Crystal, Space group, Theory, Cell volume per atom [A^3/atom]
V6Mo3Ru, P2_1/m, r²SCAN, 13.9
HfTiSi2, P21/m, r²SCAN, 15.9
La4IrPtAu2, P2/m, r²SCAN, 28.3
ScPt2Zn3, P6/mmm, r²SCAN, 16.1
Ti6Al2Ge, P-62m, r²SCAN, 16.8
MnZn2Ge, P4/mmm, r²SCAN, 14.6
WTeO6, Fm-3m, r²SCAN, 13.4
Sc8Ge3BiTe4, R-3m, r²SCAN, 24.1
cordylite (NaBaCe2(CO3)4F), -, r2SCAN+U, 12.3
Ta2Ru5CuB2, P4/mbm, r²SCAN, 12.6
Sc4TiTa3N8, R-3m, r²SCAN, 10.7
Rb3CdNp2O9, P3m1, r2SCAN+U, 15.8